Task: estimate the EAM (force field) result for Fe3Ag (space group Pm-3m).
Answer: transverse speed of sound in a polycrystal 2.256 km/s and elastic Debye temperature 314.5 K

Q: What does SevenNet-0 (machine-learned potential) give for Li8SeS3O16 (space group P1)?
A: The transverse speed of sound in a polycrystal is 2.684 km/s and the elastic Debye temperature is 383.1 K.